Simulation summary

According to the study of a defect in HSE06 (with r2SCAN's lattice and size correction), interstitial Fe in InAlP2 [P-4m2] has a defect's donor level by HSE06, below the conduction-band bottom of 0.13 eV, a defect's acceptor level by HSE06, above the valence-band top of 2.24 eV and a defect's deepest level by HSE06, from the nearer band edge of 0.63 eV.
At the a hydrogen-like model (on r2SCAN+rVV10's band mass) level, a Na_i center in WSeS [P-3m1] (remark: a hydrogen-like estimate) shows a defect's donor level by HSE06, below the conduction-band bottom of 0.07 eV and a defect's deepest level by HSE06, from the nearer band edge of 0.07 eV.
At the a hydrogen-like model (on r2SCAN+rVV10's band mass) level, a Hf_In center in zinc blende InP [F-43m] (remark: a hydrogen-like estimate) shows a defect's donor level by HSE06, below the conduction-band bottom of 0.01 eV and a defect's deepest level by HSE06, from the nearer band edge of 0.01 eV.
At the the study of a defect in HSE06 (with r2SCAN's lattice and size correction) level, Ti on Zr's site in Hf3ZrO8 [P-1] shows a defect's donor level by HSE06, below the conduction-band bottom of 4.86 eV, a defect's acceptor level by HSE06, above the valence-band top of 3.63 eV and a defect's deepest level by HSE06, from the nearer band edge of 1.92 eV.
At the a hydrogen-like model (on r2SCAN's band mass) level, Se on P's site in Be2Sn2AsP3 [C2] (remark: a hydrogen-like estimate) shows a defect's donor level by HSE06, below the conduction-band bottom of 0.03 eV and a defect's deepest level by HSE06, from the nearer band edge of 0.03 eV.
At the the study of a defect in HSE06 (with r2SCAN's lattice and size correction) level, a Lu_Ti center in LiNbO3-type ZnTiO3 shows a defect's donor level by HSE06, below the conduction-band bottom of 4.16 eV, a defect's acceptor level by HSE06, above the valence-band top of 0.52 eV and a defect's deepest level by HSE06, from the nearer band edge of 0.52 eV.
According to the study of a defect in HSE06 (with r2SCAN's lattice and size correction), interstitial S in Li2TaNbO6 [R3] has a defect's donor level by HSE06, below the conduction-band bottom of 1.87 eV, a defect's acceptor level by HSE06, above the valence-band top of 3.70 eV and a defect's deepest level by HSE06, from the nearer band edge of 2.14 eV.
According to the study of a defect in HSE06 (with r2SCAN+rVV10's lattice and size correction), a Li_Re center in ReTe2 [P-1] has a defect's donor level by HSE06, below the conduction-band bottom of 0.82 eV, a defect's acceptor level by HSE06, above the valence-band top of 0.23 eV and a defect's deepest level by HSE06, from the nearer band edge of 0.23 eV.